First-principles data

r2SCAN+rVV10 gives an orthorhombic (Pca2_1) Hf<sub>0.5</sub>Zr<sub>0.5</sub>O<sub>2</sub>(111) ferroelectric capacitor with Ru(0001) electrodes at zero bias (6 cation planes thick, ordered alloy, hcp Ru strained to fit the film, abrupt single-domain model, polarization counted from cubic fluorite, polarized from bottom to top, with one O vacancy just under cation plane 6 from the bottom (by its place in the cubic fluorite), on a site that is threefold in the bulk, one per 45 Å², neutral cell, planes counted from the interface that the polarization points away from) (remark: not checked against measurements) an out-of-plane polar off-centering of cations relative to anions in cation plane 1 of 0.13 angstrom, an out-of-plane polar off-centering of cations relative to anions in cation plane 2 of 0.16 angstrom, an out-of-plane polar off-centering of cations relative to anions in cation plane 3 of 0.15 angstrom, an out-of-plane polar off-centering of cations relative to anions in cation plane 4 of 0.15 angstrom, an out-of-plane polar off-centering of cations relative to anions in cation plane 5 of 0.14 angstrom and an out-of-plane polar off-centering of cations relative to anions in cation plane 6 of 0.42 angstrom.
GGA-PBEsol predicts that tetragonal (P42/nmc) HfO<sub>2</sub> co-doped with 6.25 at.% La and 3.12 at.% W (cation basis) (stress-free, one quasi-random Hf29La2WO64 cell) (remark: the same calculation in r2SCAN+rVV10 missed its lab check; the tetragonal cell is distorted, and is tetragonal only on average) has a ΔE vs. Pca2_1 of 35.2 meV per formula unit.
GGA-PBEsol gives perovskite SrTiO3 ((001) film clamped to the lattice of SrIrO3, space group Ima2) (remark: not checked against measurements) a strain energy relative to the unstrained cell of 5.1 meV per formula unit, a mean in-plane stress σ<sub>∥</sub> (tension positive) of 1.8 GPa and a biaxial misfit strain (+ tensile, − compressive) of 0.88 %.
r²SCAN predicts that the Sb<sub>Si</sub>–C<sub>i</sub> pair in Si (charge +1) (remark: such values missed their lab check; one k-point can split like atoms by about 0.3 eV; the frozen core may make Si's shifts 10 to 20% too large) has a Si 2p E<sub>B</sub>(defective) − E<sub>B</sub>(pristine) in the initial-state picture for an atom 1.2 Å from the defect centre of 0.67 eV, a Si 2p E<sub>B</sub>(defective) − E<sub>B</sub>(pristine) in the initial-state picture for an atom 2.1 Å from the defect centre of 0.81 eV, an initial-state Si 2p core-level binding-energy shift relative to the perfect crystal, averaged over 2 atoms 3.0 Å from the defect center of 0.12 eV, an initial-state Si 2p core-level binding-energy shift relative to the perfect crystal, averaged over 2 atoms 3.5 Å from the defect center of 0.23 eV, an initial-state Si 2p core-level binding-energy shift relative to the perfect crystal, averaged over 2 atoms 3.6 Å from the defect center of 0.62 eV and a Si 2p E<sub>B</sub>(defective) − E<sub>B</sub>(pristine) in the initial-state picture for an atom 3.7 Å from the defect centre of 0.31 eV.
LAK on r2SCAN geometries predicts that GaN (P63mc) with Cd on 6.25% of the Ga sites (2.7×10²¹ cm⁻³) (periodic array of neutral dopants, at the undoped r2SCAN lattice, no spin-orbit coupling) (remark: not checked against measurements; its carriers are neither clearly free nor bound) has a magnetic moment per dopant atom of 1 μB, an on-site magnetic moment of cadmium of 0.08 μB and a moment carried by the atoms neighbouring cadmium of 0.68 μB.
r²SCAN gives Ca substituting for W at the unstable stacking fault for 1/2[1-11] slip on (110) in W (Im-3m) a Bader charge of Ca at the site nearest the fault plane of 1.09 e, a nearest-neighbour distance of Ca at the site closest to the fault plane of 2.806 angstrom, a Q<sub>Bader</sub>(Ca), far from the fault of 1.06 e, a Ca nearest-neighbour distance far from the fault plane of 2.811 angstrom and a relaxation volume far from the fault of 5.1 Å^3.
RPBE predicts that the (22-41)[1-100] symmetric tilt grain boundary in AlB2-type TiB2 (remark: not checked against measurements) has a work of separation into two free surfaces of 4.89 J/m².
HSE06-D3(BJ)//r2SCAN+rVV10 predicts that the reaction Al* + CH3CN(g) → Al(CH3CN)* at a top Al atom (originally bonded to 3 O and 3 F) on fluorinated α-Al2O3(0001), with 15.3 F per nm² (1.37 nm² cell) (remark: not checked against measurements; a state may be metastable) has a reaction energy of the ligand's uptake of 1.10 eV.
HSE gives an O vacancy near the interface of amorphous Al2O3 on bixbyite In2O3(001) (2.5 Å into the bixbyite In2O3 from interface 2, total charge 0, reaction: the O vacancy + H2 → 2 H on its cations) (remark: one path at one site in one model; not checked against measurements) an energy of the initial state with respect to the neutral site plus free H<sub>2</sub> of 1.20 eV, an energy of the transition state with respect to the neutral site plus free H<sub>2</sub> of 1.54 eV and a final-state energy relative to the isolated neutral site and gas-phase H<sub>2</sub> of 0.17 eV.
PBE0-D3(BJ)//ωB97X-D3(BJ) gives the negative-ion formation pathway Sn(SiH<sub>3</sub>) + e⁻ → SiH<sub>3</sub>⁻ + Sn in the gas phase (remark: not checked against measurements; an atom's spin-orbit lowering may be too small) a thermodynamic energy threshold E<sub>thr</sub> at 0 K of 0.85 eV.
r2SCAN+rVV10//rev-vdW-DF2 predicts that the reaction Rh(EtCp)(cod)(g) + 15 NH3(g) → Rh(s) + 15 HCN(g) + 51/2 H2(g) (cod: 1,5-cyclooctadiene) (remark: this method missed its lab check, putting depositions too far uphill) has an electronic contribution to the reaction energy of 36.93 eV, a reaction Gibbs energy at 200 °C with all gaseous species at partial pressures of 1 bar of 15.08 eV, a reaction Gibbs energy at 300 °C with all gaseous species at partial pressures of 1 bar of 11.76 eV and a reaction Gibbs energy at 400 °C with all gaseous species at partial pressures of 1 bar of 8.37 eV.
LAK on r2SCAN geometries predicts that an In atom (bonded to 6 O; 3.11 Å from the defect) at interstitial H (charge -1; as a hydroxyl; nearest metals In at 2.5 Å, Zn at 2.7 Å, In at 2.7 Å, In at 2.8 Å and Zn at 3.1 Å) in amorphous In-Ga-Zn-O (In:Ga:Zn = 3:1:1) (remark: such values missed their lab check, which had only other elements; a learned potential made the glass; it may ionize in a larger cell; metals trap two of the electrons, and in HSE06 such forms are almost never as stable as charge +1) has a C_Q (e²qQ/h) of ¹¹⁵In of -107 MHz.
binary-encounter-Bethe (BEB) theory on Hartree-Fock orbitals with an ωB97M-V threshold gives gaseous Fe(acac) (name: (acetylacetonato)iron) (remark: not checked against measurements; Hartree-Fock's electronic state may differ from DFT's; a ground state's spin is unsure) a total EI cross section (50 eV) of 15.3 Å², a total EI cross section (70 eV) of 16.5 Å², a total EI cross section (100 eV) of 16.5 Å², a total EI cross section (200 eV) of 13.7 Å², a total EI cross section (500 eV) of 8.47 Å² and a total EI cross section (1000 eV) of 5.26 Å².
r2SCAN+rVV10 predicts that a single Fe atom adsorbed on graphene (unreacted with the surface) (remark: this method missed its lab check) has an adatom adsorption energy vs. free atom, sign chosen so that positive means bound of 0.65 eV.
scalar-relativistic LDA gives a free pair of neutral strontium and xenon atoms (lowest electronic state found, relative to the separate atoms) (remark: not checked against measurements) an interaction potential at an internuclear distance of 0.8 Å of 617.6 eV, an interaction potential at an internuclear distance of 0.9 Å of 396.8 eV, an interaction potential at an internuclear distance of 1 Å of 267.6 eV, an interaction potential at an internuclear distance of 1.1 Å of 186.4 eV, an interaction potential at an internuclear distance of 1.2 Å of 132.1 eV and an interaction potential at an internuclear distance of 1.3 Å of 94.24 eV.
r2SCAN+rVV10 gives the etch reaction LaF3(s) + 3 CH3OH(g) → La(OCH3)3(g) + 3 HF(g) of bulk LaF<sub>3</sub> crystal (P-3c1) a total reaction energy per atom removed of 6.55 eV.
RPBE predicts that the C11b MoSi<sub>2</sub> (104)[010] symmetric tilt grain boundary (remark: not checked against measurements; the cut leaves faces that lie above the crystal's plain ones) has a work of separation into two free surfaces of 3.21 J/m².
r²SCAN gives the Al<sub>In</sub>–N<sub>O</sub> pair in bixbyite In<sub>2</sub>O<sub>3</sub> (Ia-3) (in its lowest form at each charge) (remark: not checked against measurements) a relaxation volume ΔV<sub>rel</sub> of the 0 charge state of -9.6 Å^3.
r2SCAN+rVV10 gives the reaction O-H* + MoO2Cl2 → O-MoO2Cl* + HCl at a full inhibitor layer of butanoic acid (bound by nPrCOOH + OH* → C4H7O2* + H2O; 3.4 per nm²) on amorphous SiO2 with 4.1 OH per nm² (1.45 nm² cell) (remark: not checked against measurements; one patch of a glass that a learned potential made; the slab has a lower form) a ΔE<sub>r</sub> for forming the adsorbed products from the non-interacting reactants of 0.69 eV.
r²SCAN gives an O atom (bonded to 3 In; to 3 In and 1 Zn without the defect; 3.34 Å from the defect) at interstitial H (charge +1; as a hydroxyl; nearest metals Ga at 2.5 Å, In at 2.7 Å, Zn at 3.0 Å, In at 3.2 Å and Ga at 3.6 Å) in a-InGaZnO<sub>4</sub> cooled at a rate of 270 × 10¹² K/s (remark: such values missed their lab check; a learned potential made the glass) a ¹⁷O C_Q of 3.25 MHz and a quadrupole asymmetry parameter η of 0.63.
r2SCAN on r2SCAN+rVV10 geometries predicts that a Si atom (bonded to N and 3 C; one of 2 alike) of intact adsorbed SiMe3(NHSiMe3) on clean Mo(110) (coverage 0.89 per nm²) (remark: the hole is probably overscreened in this small cell) has a final-state Bader charge of Si, including the core-hole charge of 2.08 e and an extra electrons in the adsorbate's Bader volumes with the core hole relative to the ground state (overestimate of charge transfer) of 0.45.
r2SCAN+rVV10 predicts that wurtzite Al<sub>0.75</sub>Sc<sub>0.25</sub>N doped with 2.08% In on the cation sites (stress-free, one quasi-random Al35Sc12InN48 cell) (remark: this method missed its lab check) has a high-frequency dielectric constant perpendicular to the c axis of 4.84 and an optical dielectric constant along the c-axis of 5.05.
GGA-PBEsol predicts that TiO<sub>2</sub>:Sc,H (rutile, 1 Sc_Ti + 1 H_i in 16 f.u.) (lowest arrangement found, stress-free, space group P1, the ideal rutile cell's axes a ≤ b, single domain at 0 K and fixed strain) (remark: the same calculation in r2SCAN+rVV10 missed its lab check; the rutile cell can't hold a distortion that may lower it; functionals disagree on how polar it is; seems to include a switch that may be irreversible; the cell is polar, so this may be a frozen ferroelectric's response; undoped rutile TiO2 comes out much too soft) has an effective dielectric constant along the c axis over a ±1 MV/cm field range of 310, a field-induced polarisation along c at 1 MV/cm, stiffer sense of 17.49 μC/cm2, an energy storage density at 1 MV/cm in the stiffer direction along the c axis of 7.58 J/cm³, a field-induced polarisation along c at 1 MV/cm, softer sense of 37.27 μC/cm2 and a volumetric energy density stored on charging to 1 MV/cm along c with the softer bias polarity of 13.71 J/cm³.
LAK on r2SCAN geometries predicts that an O atom (bonded to 3 In; 3.09 Å from the defect) at an O vacancy holding two H (charge +2; as one H on metal and a hydroxyl; the missing O was bonded to 3 In and 1 Zn; nearest metals Zn at 1.9 Å, In at 2.1 Å, In at 2.2 Å, In at 2.4 Å and In at 3.6 Å) in amorphous In-Ga-Zn-O (In:Ga:Zn = 4:1:1) (remark: such values missed their lab check; a learned potential made the glass) has a ¹⁷O C_Q of 4.48 MHz.